According to r2SCAN+rVV10, the surface obtained from clean α-Al2O3(1-102) by exchanging 8.2 O/nm² for 2 F apiece (1.22 nm² cell) (remark: a rebuilt layer, which a real surface needn't reach) has a mean Bader charge before the modification (surface Al bonded to 2 F of the added atoms) of 2.58 e, a mean Bader charge after the modification (surface Al bonded to 2 F of the added atoms) of 2.61 e, a mean length of the intact back bonds to O before the modification (surface Al bonded to 2 F of the added atoms) of 1.891 Å and a mean length of the intact back bonds to O after the modification (surface Al bonded to 2 F of the added atoms) of 1.904 Å.
According to PBEsol ΔSCF on r2SCAN+rVV10 geometries, a C atom (in C2H5; bonded to 2 H and C, and to Si of the surface; one of 2 alike) of reacted GaEt3 (split into C2H5Ga (on N) and 2 × C2H5 (on Si)) on bare β-Si3N4(0001) (coverage 0.67 per nm²) (remark: its lab check passed, but had no case like this; the surface is metastable, as it has a lower form; other products may be lower) has a core-level C 1s binding energy (from the vacuum level of the adsorbate-free surface, calibrated to one measured line) of 289.24 eV.
According to B2GP-PLYP-D3(BJ)//ωB97X-D3(BJ), the gas-phase dissociation TeMe(OSiMe3) → TeMe + OSiMe3 (remark: not checked against measurements) has a bond dissociation energy at 0 K of 2.83 eV.
At the r2SCAN+rVV10 level, the band of the O-H stretch of hydrogen-bonded OH bonded to two Hf (the lower in wavenumber of 2 such; one mode per cell) at the reacting site after the step O-H* + Si(nPr)Cl3 → O-Si(nPr)Cl2* + HCl on hydroxylated (-111)-oriented monoclinic HfO2 surface with 2.3 × 10¹⁴ terminal and 2.3 × 10¹⁴ bridging OH per cm² (1.3 nm² cell) (remark: such values missed their lab check in r2SCAN+rVV10; the product may have lower forms; rough for a hydrogen-bonded group) shows an anharmonic wavenumber (Morse estimate) of 2997 cm-1.
At the r²SCAN level, an O atom (bonded to 4 Zn; 3.27 Å from the defect) at interstitial H (charge -1; as H on metal; nearest metals Zn at 1.7 Å, Zn at 1.8 Å, Zn at 2.2 Å, Zn at 2.7 Å and Zn at 2.7 Å) in a-In-Zn-O (cation ratio In:Zn = 1:5) (remark: such values missed their lab check; a learned potential made the glass; usually not the lowest form at this charge) shows a quadrupole coupling C_Q of ¹⁷O of 2.61 MHz and a field-gradient asymmetry η of 0.55.
At the r2SCAN+rVV10 level, the ligand transfer F* + SiHCl(CH3)2 → H* + SiFCl(CH3)2, which hands H to a top Si atom (originally bonded to 3 O and 1 F) on crystalline SiO2 in the α-cristobalite form, (101) face, with 4.9 F atoms/nm² (1.63 nm² cell) (remark: this method missed its lab check on barriers) shows an activation barrier (from the adsorbed state) of 1.75 eV, a transition-state energy (relative to the separated reactants) of 1.37 eV, a reverse barrier (from the adsorbed products) of 1.81 eV and an overall barrier (largest rise from any state to a later one, desorption included) of 1.75 eV.
At the GGA-PBEsol level, the band of the Si-Si stretch of SiH2 bonded to two Si (mixed with the Si-Si stretch of SiH3 bonded to Si; one mode per cell) at the reacting site before the step Si2H5* → SiH* + SiH4(g) (at two bonded surface atoms (Si-Si2H5 and Si-H)) on (110)-oriented silicon with hydrogen surface termination outside the reaction site (1.3 nm² cell) (remark: not checked against measurements; less sure, as it couples to atoms that were held; rough, from few k-points) shows an infrared intensity (per cell, summed over both in-plane directions) of 11 km/mol.
According to optB88-vdW//rev-vdW-DF2, CHOH(ads) → CH(ads) + OH(ads) on ScSi(010) (Sc/Si termination, cell axes c < a < b) (remark: not checked against measurements) has a reaction energy (each species adsorbed separately) of -2.20 eV.
At the r2SCAN+rVV10//rev-vdW-DF2 level, Rh(hfac)(CO)2 adsorbed on Rh(211) precovered with 5.6 CO per nm² (1.78 nm² cell, hfac: hexafluoroacetylacetonate) (remark: the same calculation in rev-vdW-DF2 missed its lab check on clean surfaces; the slab's lower magnetic state isn't used) shows an adsorption energy (negative if bound) of -3.32 eV.
At the HSE06+rVV10 on r2SCAN+rVV10 geometries level, one V atom on free-standing monolayer 1H-MoTe2 with O in place of one Te of the upper face (where it lands from above, in a periodic sheet of 63 atoms) shows a highest filled level relative to the vacuum (on the atom's side) of -4.37 eV and a lowest empty level relative to the vacuum (on the atom's side) of -3.71 eV.
According to RPBE//r2SCAN+rVV10, the etch step CF4(g) → CF3 (on 1 O) + F (on 1 W) (CF4 breaking its C-F bond) on clean monoclinic WO3(001) surface (1.08 nm² cell) (remark: not checked against measurements) has an adsorption energy before reaction (negative if bound) of 0.29 eV and a reaction energy (from the separated reactants to the product) of 0.88 eV.
At the r²SCAN level, the Σ5 (110)/(7-10)[001] asymmetric tilt grain boundary in bcc Fe (remark: not checked against measurements) shows a work of cleaving the perfect crystal on the boundary's planes of 4.94 J/m².
According to r2SCAN+rVV10, a surface Co atom (bonded to 9 Co, and to Cl of the adsorbate; level with the adsorbate-free surface's top heavy atom; one of 8 alike) beside reacted InCl3 (split into In (on Co) and 3 × Cl (on Co)) on bare Co(0001) (coverage 1.19 per nm²) (remark: other products may be lower) has a shortest bond length Co-Co of 2.41 Å, a longest bond length Co-Co of 2.52 Å and a bond length Co-Cl (to the adsorbate) of 2.35 Å.
According to GGA-PBEsol, diffusive transport of germanium in the bulk of iridium (remark: the same calculation in r2SCAN missed its lab check) has an activation energy including any defect formation of 3.87 eV.
At the ωB97X-D3(BJ) level, the gas-phase oxidative addition of CH4 to IrH(PF3)3 to form IrH2(CH3)(PF3)3 shows a Hirshfeld charge on the Ir in the first reactant of -0.23 e, a C-H distance (reacting bond in the second reactant) of 1.10 Å, a C-H Mayer bond order (reacting bond in the second reactant) of 1.00 and a Hirshfeld charge on the C in the second reactant of -0.17 e.
At the r²SCAN level, an In atom (neighbours O at 2.05, 2.06, 2.08, 2.12 and 2.57 Å; nearest metal In at 3.04 Å; 2.8 Å from the defect) at an O vacancy with one H 2.8 Å away (charge 0; as H on metal; the missing O was bonded to 1 In and 2 Ga; the metals nearest to the vacant site are Ga at 2.1 Å, In at 2.2 Å, Ga at 2.6 Å, In at 2.8 Å and Ga at 3.2 Å) in a-In-Ga-O (cation ratio In:Ga = 1:5) (remark: a learned potential made the glass; this form is never the stable one in HSE06) shows a net s spin on the atom (in its PAW sphere) of 0.021 electrons, a net p spin on the atom (in its PAW sphere) of 0.013 electrons and a net d spin on the atom (in its PAW sphere) of 0.009 electrons.
At the DD-PBE0 on HSE06 geometries level, a pair made of a Ga-on-Ge substitution and an O-site vacancy in rutile GeO2 (P4_2/mnm, tetragonal) (charge 0, spin 1/2, about Cs symmetry, nucleus: O with 3 Ge at 1.87 to 1.93 Å, 1.93 Å from the atom with the most spin, mean of 2 alike) (remark: this charge is never the stable one) shows an isotropic ¹⁷O hyperfine coupling a of -73.1 MHz, an axial ¹⁷O hyperfine coupling b (A∥ = a + 2b) of -7.89 MHz, a quadrupole coupling eQVzz/h of ¹⁷O of 7.90 MHz and a net spin on the atom (in its Voronoi cell) of 0.058 electrons.
According to r2SCAN+rVV10 on rescaled r2SCAN geometries, interstitial Cl in Ni3Si (Pm-3m) (under 1 bar of Cl2, if no compound forms) (remark: not checked against measurements; the small cell strains the interstitial, raising its energy) has a log10 of the solubility in Cl atoms per host atom (100 °C) of -92.8, a log10 of the solubility in Cl atoms per host atom (400 °C) of -53.1 and a log10 of the solubility in Cl atoms per host atom (800 °C) of -34.7.
At the optB88-vdW//rev-vdW-DF2 level, MoBr4* on Si-terminated tetragonal MoSi2(112) with I* preadsorbed at 5.6 nm⁻² (1.24 nm² cell) (remark: the same calculation in rev-vdW-DF2 missed its lab check on clean surfaces; the surface itself rearranges; the layer rearranges into a higher form than its reference, and a lower one may exist; it may split as it lands; the search may have missed a lower arrangement of the layer) shows a change in adsorption energy from the clean surface (positive if weaker) of 2.82 eV.
At the optB88-vdW on rev-vdW-DF2 geometries level, an ordered monolayer of the alcohol C10H5F17O (R-OH → RO* + H*, R = 1H,1H,2H,2H-perfluorodecyl, H* on a surface anion) on uncoated rutile-phase TiO2(110) (2.09 molecules per nm², 2 per cell) (remark: not checked against measurements; sensitive to the slab's thickness) shows a reaction energy per molecule (from the uncoated surface and the gas, negative if favourable) of -2.46 eV.
According to GGA-PBEsol, monolayer MoTe2 with an adsorbed Mg_3 cluster (unreacted with the surface) (remark: the same calculation in r2SCAN+rVV10 missed its lab check; the program warned about an electronic state) has an energy of the heaped or upright form less the flat-lying form of 1.16 eV.
According to harmonic transition-state theory on r2SCAN+rVV10//rev-vdW-DF2, the reaction Mo(PhEt)2* → Mo(cyclo[C(CHCH3)CHCHCHCHCH])(PhEt)* + H* on Mo(321) precovered with 5.4 CO per nm² (1.67 nm² cell, PhEt: ethylbenzene) (remark: the same calculation in rev-vdW-DF2 missed its lab check on clean surfaces' barriers; the barrier may be too low, as DFT didn't follow the whole path; may be too fast, as any rise to the separated fragments isn't counted) has a log10 of the reaction probability per collision from the gas (300 °C, if the layer doesn't block it) of 0.0.
According to PBEsol on HSE06 geometries, a pair made of a F-on-O substitution and a N-on-O substitution in ZrSiO4 (I4_1/amd, tetragonal) (charge -1, spin 1/2, about Cs symmetry, nucleus: O with 1 Si at 1.63 Å and 2 Zr at 2.18 to 2.32 Å, 2.32 Å from the atom with the most spin) (remark: this charge is never the stable one) has an isotropic ¹⁷O hyperfine coupling a of 1.37 MHz, an axial ¹⁷O hyperfine coupling b (A∥ = a + 2b) of -0.47 MHz, a quadrupole coupling eQVzz/h of ¹⁷O of -2.82 MHz and a net spin on the atom (in its Voronoi cell) of 0.007 electrons.
According to r²SCAN, a pair made of a F-on-N substitution and a Sc-on-Ga substitution in GaN (net spin 1 μB at charge +1 and 0 μB at charge 0) (remark: one charge is never the lowest (negative U); it has rearranged away from the named sites; such values missed their lab check) has an emission width at 0 K (hole capture at charge 0) of 0.44 eV.